First-principles data

- HfAl2Mn3 (space group P4/mmm), +3.6% shear strain between [100] and [001]: r2SCAN (remark: without LO-TO splitting) highest zone-center phonon 311 cm⁻¹
- CdCl6Na2Pb (space group R3, rhombohedral), +1.5% uniaxial deformation along [1-100]: r2SCAN lattice constant a 7.059 Å, lattice constant c 18.75 Å, density 3.596 g/cm³, mean distance to the nearest neighbour 2.691 Å, shortest distance from Na to its first shell of neighbours 2.732 Å, longest distance from Na to its first shell of neighbours 2.890 Å
- Ti6InSn (space group P-6m2): MACE-MPA-0 (machine-learned potential) lowest optical phonon at the zone centre (negative if imaginary) 79.30 cm⁻¹
- B2MoTa (space group Amm2, orthorhombic): HSE06 density of states within about 0.2 eV of the Fermi level 0.309 states/eV per atom, mean Fermi velocity 6.910 10⁵ m/s
- PtS3Se3Sn2 (space group Cm, monoclinic): HSE06 calculated band gap 1.65 eV
- HfO8SiSn2 (space group C2/m, monoclinic): PBEsol formation energy -2.36 eV per atom
- CrB (space group Cmcm), +3.6% shear strain between [100] and [010]: rev-vdW-DF2 density of states within about 0.2 eV of the Fermi level 0.685 states/eV per atom, mean Fermi velocity 3.307 10⁵ m/s, energy relative to the unstrained cell 7.259 meV/atom, shear stress 7.815 GPa
- ZrNi6Al (space group P4/mmm), at 16 GPa: HSE06 calculated band gap 0.00 eV
- As2BaSc2 (space group I4/mmm, tetragonal): LDA density of states within about 0.2 eV of the Fermi level 0.970 states/eV per atom
- KNaSe (space group R-3m, rhombohedral): MACE-MPA-0 (machine-learned potential) (remark: without LO-TO splitting) highest zone-center phonon 184 cm⁻¹
- AgInNi2 (space group P4/mmm, tetragonal): r2SCAN volume 14.3 Å³ per atom
- F8InPd2 (space group C2/m, monoclinic): PBEsol density of states within about 0.4 eV of the Fermi level 0.263 states/eV per atom, shear modulus (Hill average) 17.66 GPa, Young's modulus (Hill average) 46.09 GPa, Poisson's ratio (Hill average) 0.305, longitudinal speed of sound in a polycrystal 3.477 km/s, transverse speed of sound in a polycrystal 1.841 km/s
- Cu2S4TiZn (space group I-42m, tetragonal): HSE06 density 3.981 g/cm³, mean distance to the nearest neighbour 2.300 Å, lattice constant a 5.384 Å, lattice constant c 10.61 Å, mean distance from the Zn site to its 4 nearest neighbours 2.359 Å
- CdHg2S2Te2Zn (space group Amm2, orthorhombic): vdW-DF3-opt2 (remark: doubtful: it includes the strain energy of another functional's geometry) formation energy -0.33 eV per atom
- Be3CdTe4 (space group Cm, monoclinic): r2SCAN bulk modulus 53 GPa
- CaInLi2S4 (space group I-42m, tetragonal): vdW-DF-cx (remark: doubtful: it relaxed to a cell whose proportions differ from the given one's by over 8%) lowest optical phonon at the zone centre (negative if imaginary) 53.04 cm⁻¹